DFT results

zirconium silicon sulfide (P4/nmm) (+0.8% (110) biaxial strain) was studied in r²SCAN, where its E_strain equals 1.925 meV per atom and its mean in-plane normal stress in the tension-positive convention equals 2.264 GPa.
LaNi3 (R-3m) (+1% biaxial strain in the (0001) plane) was studied in CHGNet 0.3.0 (machine-learned potential), where its E_strain equals 1.335 meV per atom and its mean in-plane normal stress in the tension-positive convention equals 1.333 GPa.